Simulation summary

Formula & Symmetry & Method & Result & expt. \\
\hline
Mn5 O12 Sn1 & C2/m & DFT-HSE06 & computed band gap including spin-orbit coupling 3.02 eV & - \\
Ca3 Ir1 Zn1 & P2$_{1}$/c & DFT-r2SCAN & ħω_p 2.68 eV; Fermi velocity v$_{F}$ (rms) 3.22 ×10⁵ m/s; ρ·λ 24.2 ×10⁻¹⁶ Ω m²; minimum plasma frequency 2.18 eV; largest intraband plasma frequency 3.30 eV; ρλ product along the best axis 16.3 ×10⁻¹⁶ Ω m² & - \\
Co3 Si4 Zr2 & Cmce & DFT-r2SCAN & E$_{form}$ -0.72 eV atom⁻¹ & - \\
Au1 Pt1 Y2 & Fm$\bar{3}$m & DFT-r2SCAN & mean atomic volume 22.0 Å3/atom & - \\
Nb1 W1 & Fd$\bar{3}$m & DFT-r2SCAN & bulk elastic modulus 245 GPa & - \\
1T-MnSe$_{2}$ & P$\bar{3}$m1 & r²SCAN+rVV10 & magnetic moment on the manganese atom 3.33 μB; magnetic moment on the selenium atom -0.17 μB & MnSe2 (pyrite, Pa-3): ordered moment = 5 μB (for Mn) \\
Cr1 Ru3 & P6$_{3}$/mmc & DFT-r2SCAN & electric field gradient (EFG) V$_{zz}$ at chromium nuclei -0.93 ×10²¹ V/m²; asymmetry parameter of the electric field gradient at Cr 0.00; magnitude of C$_{Q}$(Cr) 3.39 MHz; Cr NQR frequency ν$_{NQR}$ (highest line) 1.69 MHz; electric field gradient (EFG) V$_{zz}$ at ruthenium nuclei 0.41 ×10²¹ V/m²; asymmetry parameter of the electric field gradient at Ru 0.49 & - \\
CrAmO6 & C2 & DFT-HSE06 & computed band gap E$_{g}$ 2.52 eV & - \\